First-principles data

With transition-state theory on HSE06-D3(BJ)//r2SCAN+rVV10, we obtain for bis(acetylacetonato)dicarbonylruthenium adsorbed on beta-Si₃N₄ (0001) with 6.0 OH and 6.0 NH groups per nm² (1.50 nm² periodic slab model) (remark: not checked against measurements; the slab has a lower form) an Arrhenius activation energy of molecular desorption at 250 °C of 0.84 eV, a log10 of the molecular desorption rate constant in s⁻¹ at 150 °C of 9.6, a log10 of the molecular desorption rate constant in s⁻¹ at 250 °C of 11.5 and a log10 of the molecular desorption rate constant in s⁻¹ at 350 °C of 12.8. With LAK, we obtain for K4P3 (Cmcm) (r2SCAN structure, axes a < b < c) (remark: without dispersion, so weakly bound layers or chains may lie too far apart) a mean Fermi velocity v_F of 2.83 ×10⁵ m/s. Calculations on the reaction Ti(CH3)* → Ti* + CH3* on Si-terminated TiSi(210) (axes b < c < a) with r2SCAN+rVV10//rev-vdW-DF2 (remark: the same calculation in rev-vdW-DF2 missed its lab check) yield an intrinsic activation energy of the surface step, from the adsorbed reactant of 1.04 eV. With scalar-relativistic CCSD(T), we obtain for an isolated pair of neutral Al and Au atoms (lowest electronic state found, relative to the separate atoms) (remark: not checked against measurements) an interaction potential at an internuclear distance of 0.6 Å of 836.0 eV, an interaction potential at an internuclear distance of 0.7 Å of 496.8 eV, an interaction potential at an internuclear distance of 0.8 Å of 308.9 eV, an interaction potential at an internuclear distance of 0.9 Å of 196.4 eV, an interaction potential at an internuclear distance of 1 Å of 124.7 eV and an interaction potential at an internuclear distance of 1.1 Å of 78.68 eV. With ωB97X-D3(BJ), we obtain for gas-phase ligand exchange between ZrCl₄ and AlH(CH₃)₂ to form ZrHCl₃ and Al(CH₃)₂Cl an internuclear separation of the reacting Zr–Cl bond in the first reactant of 2.31 Å, a first-reactant Mayer bond order for the Zr–Cl bond that undergoes reaction of 1.12, a Hirshfeld charge of Zr in the first reactant of 0.63 e, an Al–H bond length (reacting bond, second reactant) of 1.59 Å, a Mayer bond order (MBO) of the reactive Al–H bond in the second reactant of 0.94 and a Hirshfeld atomic charge q(Al) in the second reactant of 0.55 e. Calculations on an added Cu atom in a-HfO₂ (charge q = 0, average of all cells) with HSE06 on r2SCAN geometries (remark: not checked against measurements; a learned potential made the glass; charge or spin leaves the guest in some cells; a lower path may be missing; a saddle is unconfirmed; an electronic state is unsure) yield a migration energy barrier to a distance of 10 Å, referenced to the lowest site of 1.98 eV. With rev-vdW-DF2, we obtain for the CH₃O adlayer on the Si-terminated (101̄1) surface of hexagonal MoSi₂ (periodic surface cell of 1.07 square nanometres) (remark: the surface itself rearranges; at best metastable in rev-vdW-DF2) a φ (coverage 9.4 nm⁻²) of 2.74 eV and an average QTAIM (Bader) charge per adsorbate at 9.4 nm⁻² of -0.84 e. Calculations on Si-N hydrolysis in Si(NHSiH₃)₃-NH₂ (SiN cluster model, aqueous, F⁻-assisted) (with 3 extra explicit water molecules and 1 M etchant, via an associative route) with PBE0-D3(BJ)/SMD//B3LYP-D4 (remark: this method missed its lab check) yield a complexation free energy at 25 °C (reactant complex minus separated reactants) of 18.6 kJ/mol, an activation free energy from the separated reactants to the first transition state (Si–O bond formation) at 25 °C of 99.6 kJ/mol, a ΔG_IM relative to the sum of the isolated reactants (adduct intermediate, T = 25 °C) of 13.1 kJ/mol and a relative free energy of the product complex (PC) at 25 °C, with the sum of the isolated reactants set to zero of -29.7 kJ/mol.